Simulation summary

We ran r2SCAN+rVV10 on the reaction F* + H* → HF(g) (recombinative desorption) at facing atoms of two dimer rows (Si-F and Si-H) on otherwise H-terminated Si(001)-(2×1) (cell area 2.36 nm²) (remark: its k-points omit Γ, so the gap may be too wide) and found that its lowest unoccupied level of the slab (after the step, with any gaseous product gone, relative to vacuum) is -3.90 eV.

When the band of the C-H stretch of CH bonded to two C (4 modes per cell) at the reacting site after the step RuCp2 → Ru(C5H5)* + C5H5* on Al(111) (clean) (1.1 nm² surface cell) is calculated with rev-vdW-DF2 (remark: not checked against measurements; the product may have lower forms), the infrared intensity (per cell, field normal to the surface) is 0.4 km/mol.

We ran HSE06 on Fe incorporated on the Si sublattice (Fe_Si) in zinc-blende SiC (μ_tot(q = +2) = 2 μB, μ_tot(q = +1) = 1 μB) (remark: the spin is unsure) and found that its mass-weighted displacement ΔQ between the charge states (+2/+1) is 0.46 amu^½ Å and its largest displacement of an atom between the charge states (+2/+1) is 0.03 Å.

We ran binary-encounter-Bethe (BEB) theory on G0W0 levels//ωB97X-D3(BJ) on gaseous PMe2(NEt2) (name: (diethylamino)dimethylphosphine) (remark: this method missed its lab check) and found that its peak total electron-impact ionization cross section is 24.9 Å².